CuGa₂O₄ in I4₁/amd by hybrid DFT (HSE06) -> computed electronic band gap 3.08 eV [experiment: CuGa2O4 (amorphous): optical gap = 3.59 eV (film, as-deposited by RF sputtering, not crystallized, Tauc plot)]
Zr5InSb3 in P63/mcm by DFT (r2SCAN) -> Drude plasma energy ħΩ_p 2.24 eV, root-mean-square Fermi velocity 3.36 ×10⁵ m/s, electrical resistivity times electron MFP 34.8 ×10⁻¹⁶ Ω m², ω_p,min 2.23 eV, highest plasma frequency ω_p in any direction 2.27 eV, best-axis ρλ 33.9 ×10⁻¹⁶ Ω m²
YScIn in P6₃/mmc by DFT (r2SCAN) -> optical reflectivity R at 450 nm 42 %, optical reflectivity R at 550 nm 47 %, optical reflectivity R at 633 nm 51 %, optical reflectivity R at 650 nm 52 %
Ba4Ti3O10 in I4/mmm by DFT (r2SCAN) -> energy separation between the two highest valence bands 0.00 eV
Zr₁₀CrSb₅ in I422 by DFT (r2SCAN) -> heat of formation -0.68 eV per atom
Rb₃ThF₇ in Cm by DFT (r2SCAN) -> computed smallest direct gap including spin–orbit coupling (SOC) 6.55 eV
RbAuPSeS₂ in C2/m by hybrid DFT (HSE06) -> computed electronic band gap 2.30 eV
CsPH₂Cl₈ in P1̄ by r2SCAN+rVV10 -> energy separation between the two highest valence bands 0.07 eV
CdBrCl in R3m by r2SCAN+rVV10 -> average Bader volume of Cd 16.3 Å^3, average Bader volume of Br 33.7 Å^3, average Bader volume of Cl 29.7 Å^3
EuPdTeO₆ in P312 by DFT (r2SCAN) -> 5s-projected electron count per Te site in the occupied bands 0.7, Te 5s-band center vs. E_F (occupied states) -11.14 eV, 5p-projected electron count per Te site in the occupied bands 1.2, Te 5p-band center vs. E_F (occupied states) -7.23 eV, 2p-projected electron count per O site in the occupied bands 4.9, O 2p-band center vs. E_F (occupied states) -4.47 eV
SrCa₂Pd₂Pt₇ in R3̄m by DFT (r2SCAN) -> L* 84, a* value -2, color parameter b* 6, chroma in the CIE L*a*b* colour space 7
ZrTiPt₆ in P6₃/mmc by DFT (r2SCAN) -> optical absorption per unit volume of a small spherical particle in water between 400 and 700 nm 6.7 μm²/μm³, optical absorption per unit volume of a small spherical particle in water between 700 and 1350 nm 2.6 μm²/μm³
YNi2Sn2 in I4/mmm by DFT (r2SCAN) -> real permittivity ε′ at 633 nm 3.7, ε_2 at 633 nm 9.1
Ba₂Cu₃Au in Fmmm by DFT (r2SCAN) -> L* 74, a* value 5, color parameter b* 0.00, chroma in the CIE L*a*b* colour space 5
Ti₂WPd in P4/mmm by DFT (r2SCAN) -> mean atoms-in-molecules (AIM) charge on Ti 1.27 e, mean atoms-in-molecules (AIM) charge on W -1.25 e, mean atoms-in-molecules (AIM) charge on Pd -1.30 e
Co₂Ni₂Pt₅ in C2/m by DFT (r2SCAN) -> zz component of the Co electric-field-gradient tensor in its principal axis system -3.92 ×10²¹ V/m², EFG asymmetry (Co) 0.41, absolute value of the nuclear quadrupole coupling constant of cobalt 39.8 MHz, max. NQR freq. (Co) 8.37 MHz, zz component of the Ni electric-field-gradient tensor in its principal axis system 2.24 ×10²¹ V/m², EFG asymmetry (Ni) 0.42
Ce₂OsN₃ in Immm by DFT (r2SCAN) -> optical absorption per unit volume of a small spherical particle in water between 400 and 700 nm 23 μm²/μm³, optical absorption per unit volume of a small spherical particle in water between 700 and 1350 nm 4.8 μm²/μm³
Sc2PtAs in Amm2 by DFT (r2SCAN) -> 3d-projected electron count per Sc site in the occupied bands 1.8, Sc 3d-band center vs. E_F (occupied states) -2.83 eV, 5d-projected electron count per Pt site in the occupied bands 8.9, Pt 5d-band center vs. E_F (occupied states) -3.97 eV, 4s-projected electron count per As site in the occupied bands 1.6, As 4s-band center vs. E_F (occupied states) -12.04 eV
Mg₂CuGe₂ in C2/m by DFT (r2SCAN) -> optical reflectivity R at 450 nm 60 %, optical reflectivity R at 550 nm 52 %, optical reflectivity R at 633 nm 49 %, optical reflectivity R at 650 nm 49 %
(C₈H₁₄N₂)Cl₂ in P1̄ by r2SCAN+rVV10 -> computed electronic band gap 4.17 eV
Na4Ni7(PO4)6 in Cm by r2SCAN+U -> Weiss constant θ -3.3 K
MnTiO₄ in I4̄m2 by r2SCAN+U shifted to the HSE06 gap -> static index of refraction (electronic only) 2.62, electronic contribution to the dielectric constant 6.86, optical constant n at 589 nm 3.01, static electronic birefringence 0.265, birefringence Δn at 589 nm 0.629, absorption threshold for vertical transitions at α = 1 μm⁻¹ 1.84 eV
La3Fe2P2N3 in I4/mmm by DFT (r2SCAN) -> magnetization M 0.00 μB per atom
TiIr₂Zn in Fm3̄m, 193Ir Mössbauer effect by DFT (r2SCAN) -> isomer shift (IS) at the Ir site relative to Ir metal -0.02 mm/s, quadrupole splitting ΔE_Q of Ir 0.00 mm/s
Ag₂BiSbTe₄ in I4̄m2 by r2SCAN+rVV10 -> spectral width of the hyperbolic regime 0.00 eV, mean interband ε″ (800–2500 nm) 54
LaPtAuSn₂ in P4/nmm by DFT (r2SCAN) -> interband part of Im ε(ω) at a photon energy of 0.5 eV 35, interband part of Im ε(ω) at a photon energy of 0.75 eV 28, interband part of Im ε(ω) at a photon energy of 1 eV 18, interband part of Im ε(ω) at a photon energy of 1.25 eV 15, interband part of Im ε(ω) at a photon energy of 1.5 eV 17, interband part of Im ε(ω) at a photon energy of 2 eV 17
Sr3Pt2Zn9 in Immm by DFT (r2SCAN) -> shortest Zn–Zn bond length 2.56 Å, nearest-neighbour bond length d(Pt–Zn) 2.58 Å, nearest-neighbour bond length d(Sr–Zn) 3.12 Å
Ti₂CoPt in P4/mmm by DFT (r2SCAN) -> mean atoms-in-molecules (AIM) charge on Ti 1.36 e, mean atoms-in-molecules (AIM) charge on Co -1.31 e, mean atoms-in-molecules (AIM) charge on Pt -1.41 e
MnFe₃Si₈ in P4/mmm by DFT (r2SCAN) -> DOS(E_F) 0.33 per eV per atom
Sr₃PdSn₃Ge₂ in P6̄2m by DFT (r2SCAN) -> optical reflectivity R at 450 nm 51 %, optical reflectivity R at 550 nm 50 %, optical reflectivity R at 633 nm 54 %, optical reflectivity R at 650 nm 55 %
LiMgScBr₆ in P3̄1c by r2SCAN+rVV10 -> hole effective mass m_h* in the (001) plane 5.6 m_0, c-axis hole effective mass 0.56 m_0
Zr6MoCo5 in Cmmm by DFT (r2SCAN) -> magnetization M 0.32 μB per atom